Calculated properties

| compound | symmetry | functional | result |
|---|---|---|---|
| ScAgAl | Amm2 | rVV10 | DOS near E_F (about ±0.4 eV) 0.710 states/eV per atom |
| LuCo2Ge2 | Fmmm | r2SCAN | DOS near E_F (about ±0.4 eV) 0.552 states/eV per atom; ω_max(Γ) of the simulation cell 324.4 cm⁻¹ |
| SnCSi6 | Cm | HSE06 | DOS near E_F (about ±0.4 eV) 0.086 states/eV per atom; ω_max(Γ) of the simulation cell 736.3 cm⁻¹ |
| Ni9InSb2 | P-3m1 | BEEF-vdW | DOS near E_F (about ±0.4 eV) 0.740 states/eV per atom; E_mix (ref. Ni3In and Ni3Sb, both Pm-3m) -28.35 meV atom⁻¹ |
| B4Al2PSb5 | P3m1 | LDA | DOS near E_F (about ±0.4 eV) 0.133 states/eV per atom |
| CaZn2SiGe | Cmcm | HSE06 | DOS near E_F (about ±0.4 eV) 0.182 states/eV per atom; ω_max(Γ) of the simulation cell 377.9 cm⁻¹ |
| IrCuAl4 | P4/mcc | r2SCAN | DOS near E_F (about ±0.4 eV) 0.357 states/eV per atom; single-crystal elastic constant C11 107.0 GPa; single-crystal elastic constant C12 161.9 GPa; single-crystal elastic constant C13 46.70 GPa; single-crystal elastic constant C33 132.2 GPa; single-crystal elastic constant C44 42.61 GPa |
| Sn3InO | Pm-3m | r2SCAN | DOS near E_F (about ±0.4 eV) 0.351 states/eV per atom; ω_max(Γ) of the simulation cell 246.5 cm⁻¹ |
| Ti3TeSe | Cmcm | rSCAN | DOS near E_F (about ±0.4 eV) 0.664 states/eV per atom |
| BaZn2Bi2 | Fmmm | rev-vdW-DF2 | DOS near E_F (about ±0.4 eV) 0.282 states/eV per atom |
| Ta2W2Se6TeS | Cm | LDA | DOS near E_F (about ±0.4 eV) 0.490 states/eV per atom |
| Co2ZrSi2 | Fmmm | TM | DOS near E_F (about ±0.4 eV) 0.522 states/eV per atom |